Computed values

crystal & symmetry & functional & E$_f$ [eV/atom] \\
\hline
Ag1 Au1 Rb2 Te2 & P$\bar{6}$m2, No. 187 & MACE-MPA-0 (machine-learned potential) & -0.69 \\
Cu1 Ni4 Ti1 & F$\bar{4}$3m, No. 216 & RPA@r2SCAN & -0.22 \\